Simulation summary

compound; symmetry; system; theory; remark; result
zircon-type ZrSiO4; -; H(i)-P(Si) complex, charge -2, atom: P with 1 H at 1.38 Å, 3 O at 1.66 to 1.81 Å and 1 Si at 2.48 Å, part of the defect; HSE06 ΔSCF on r2SCAN geometries; such values missed their lab check, which had only other elements; core-level P 2p binding-energy shift (relative to P on Si's site at charge +1) -4.26 eV
zinc-blende GaP; F-43m; Cd on Ga's site next to Si on Ga's site, charge 0, atom: P with 1 Si at 2.24 Å, 2 Ga at 2.37 Å and 1 Cd at 2.53 Å, 2.2 Å from the defect; HSE06 ΔSCF on r2SCAN geometries; "such values missed their lab check, which had only other elements; one k-point can split like atoms by about 0.3 eV"; core-level P 2p binding-energy shift (relative to the perfect crystal) 0.03 eV
ZB indium phosphide; -; V(P)-C(P) complex, charge +2, atom: P with 4 In at 2.49 to 2.61 Å, 4.2 Å from the defect; r2SCAN ΔSCF; "such values missed their lab check, which had only other elements; one k-point can split like atoms by about 0.3 eV"; "core-level P 2p binding-energy shift (relative to the perfect crystal) 0.62 eV; initial-state part of the P 2p shift (relative to the perfect crystal) 0.64 eV; final-state (screening) part of the P 2p shift (relative to the perfect crystal) -0.02 eV"